ScClF2 [P4/mmm]
functional: PBEsol, harmonic
PBEsol frequency of the lowest zone-center optical mode (imaginary given as negative): 75 cm-1
ω_max(Γ) (PBEsol, no NAC): 440 cm-1
minimum phonon wavenumber over wave vectors that double the unit cell (DFT-PBEsol, negative when imaginary): 14 cm-1
PBEsol frequency of the most unstable phonon mode (negative, or 0 if no mode is unstable): 0 cm-1
PBEsol highest phonon frequency ω_max: 622 cm-1
⟨ωph⟩ from PBEsol: 232 cm-1